{"compound": "Sn4C3Ge", "space_group": "P3m1", "method": "LDA", "DOS near EF (about ±0.2 eV) [states/eV per atom]": 0.237}
{"compound": "PtSSe", "system": "2D slab", "method": "GFN1-xTB (tight binding)", "lowest optical phonon frequency at Γ (imaginary shown as negative) [cm⁻¹]": 173.6}